Computed values

compound	symmetry	case	functional	result
Cu2 Ge1 S2 Se1	Imm2	substitutional Mg on the Cu site (MgCu), site fraction 1/10	vdW-DF2	density of states within about 0.4 eV of the Fermi level 0.126 states/eV per atom
η-carbide-type Ti₃Cu₃O	-	substitutional Ga on the Cu site (GaCu) (6-fold site), site fraction 1/12	r2SCAN meta-GGA	density of states within about 0.4 eV of the Fermi level 0.860 states/eV per atom
MnFeSi2	Fm-3m	Ga substituting for Si, 1 in 16	r2SCAN meta-GGA	density of states within about 0.4 eV of the Fermi level 0.759 states/eV per atom
Mg1 Nb1 Pd6	P4/mmm	-	r2SCAN+SOC	density of states within about 0.4 eV of the Fermi level 0.491 states/eV per atom
Co1 Ir1 Ti2	R-3m	-	r2SCAN meta-GGA	density of states within about 0.4 eV of the Fermi level 0.505 states/eV per atom; largest spin moment on one atom 1.574 μB
Mg14 Ni1 Sn1	Amm2	neutral Mg-site vacancy (VMg) (site 1 of 7), cell size N_atoms = 32	HISS	density of states within about 0.4 eV of the Fermi level 0.322 states/eV per atom
Al1 Au1 Nb1	P-6m2	substitutional Zn on the Al site (ZnAl), site fraction 1/12	DFT (PBEsol)	density of states within about 0.4 eV of the Fermi level 0.627 states/eV per atom
CoNi2Al3	P4/mmm	neutral Ni vacancy (site 1 of 3), 48-atom cell	optPBE-vdW	density of states within about 0.4 eV of the Fermi level 0.489 states/eV per atom; spin polarisation near the Fermi level 4.45 %; largest spin moment on one atom 0.284 μB